indium dangling bond with two P neighbours and one O neighbour plus an added Cl atom, near an Al2O3/InP(001) (In-terminated) interface, 0.4 Å into InP from interface 1 (cation-terminated top (001) face of InP, in contact with Al2O3) by r²SCAN (remark: one site in one model; shallow levels aren't counted; a lower structure may be missing; the passivant also bonds to other atoms) -> stable charge state q for EF anywhere in the InP band gap 0.00 e
Y2O3(111) (bixbyite, hydroxylated, bridging OH: 3.1 nm⁻²), O atom (in C2H5O; bonded to C, and to Y of the surface; accepting 2 H bonds from O) of reacted EtOH (split into C2H5O (on Y) and H (on O)), adsorption density 0.52 nm⁻² by PBEsol ΔSCF on r2SCAN+rVV10 geometries (remark: not checked against measurements; other products may be lower) -> O 1s chemical shift relative to O bonded to H and C in ethanol vapour -4.54 eV